Simulation summary

crystal & system & method & remark & segregation energy from the sixth atomic layer to the third atomic layer (negative if favourable) [eV] \\
\hline
clean (10$\bar{1}$0) surface of GaN & neutral O atom on N's site, 1.32 nm² supercell & HSE06-D3(BJ)//r2SCAN+rVV10 & r2SCAN+rVV10 missed its lab check; the dopant has lost some of that site's bonds; the reference has a trapped carrier, so it depends on that one's depth & -0.71 \\